Compound, Symmetry, Case, Theory, Result
tungsten trioxide, P63/mcm, "fluorine-on-oxygen substitution (next to 1 W), substituted fraction x = 1/18", r2SCAN meta-GGA, unit-cell edge length a 7.441 Å; length of lattice vector c 7.524 Å; avg. dopant–NN distance 2.021 Å; relative change in volume per atom 0.438 %
V2NbTa2C5, R3m, "neutral vacant vanadium site (site 1 of 2), 40 atoms/cell", HSE06 hybrid DFT, DOS near EF (about ±0.4 eV) 0.285 states/eV per atom